InGaZnO$_{4}$ quenched into the amorphous state at 3 K ps⁻¹, O atom (bonded to 2 In and 1 Ga at 1.83 to 2.11 Å), defect-free, melt-quenched sample 1 by HSE06 on r2SCAN geometries (remark: such values missed their lab check; a learned potential made the glass) → ¹⁷O NMR quadrupolar coupling parameter C_Q 5.70 MHz